[r²SCAN] BaSrRu2O6 in I-42m, (100) surface, 11.1 Å film: near-Fermi-level density of states (DOS, window half-width ≈ 0.2 eV) = 0.347 states/eV per atom, near-EF spin polarization = -63.53 %, largest atomic spin magnetic moment = 1.284 μ_B
[HSE] KTaO3 in Pm-3m, neutral O interstitial, 40-atom cell, from the pure elements (remark: doubtful: it includes the strain energy of another functional's geometry): E_form = 2.27 eV
[r²SCAN] monoclinic Co2Ge3O8(100) surface in No. 12, 14.3 Å film (remark: doubtful: two programs disagree under PBEsol): calculated energy gap = 0.96 eV
[r²SCAN+rVV10] Mg2SnSiP4 in I-4, Bi substituting for Sn, 1 in 8: net spin magnetization integrated over the cell = 1 μ_B, largest atomic spin magnetic moment = 0.116 μ_B
[mBEEF] Sr3AsSb in Pmmn: me* = 0.54 m0
[GGA-PBEsol] NiCo2Ir, (11-20) slab, about 8 Å thick: near-Fermi-level density of states (DOS, window half-width ≈ 0.2 eV) = 1.498 states/eV per atom, near-EF spin polarization = -48.75 %, largest atomic spin magnetic moment = 1.956 μ_B
[DFT-LDA] VCr7 in I4/mmm, (100) surface, 4.0 Å film: workfunction = 4.53 eV
[HSE] ilmenite NiTiO3 in R-3, (11-20) surface, 10.0 Å film (remark: not the ground state): ionization potential = 7.60 eV
[HSE] SrCu2B2O6 in I4/mcm, Sb substituting for Cu, 1 in 8 (remark: not the ground state): calculated gap between the highest occupied and lowest unoccupied levels = 0.000 eV, net spin magnetization integrated over the cell = 6 μ_B, largest atomic spin magnetic moment = 0.732 μ_B
[GGA-PBEsol] rhombohedral SnPdSe2 in No. 166: compression modulus = 84 GPa
[HSE] hexagonal IrTiGe in No. 190, Hf substituting for Ti (Hf(Ti)), 1 in 12: near-Fermi-level density of states (DOS, window half-width ≈ 0.4 eV) = 0.236 states/eV per atom
[HISS] triclinic Ag2Au8Cr(100) surface in No. 2, 9.8 Å film (remark: not the ground state): workfunction = 4.78 eV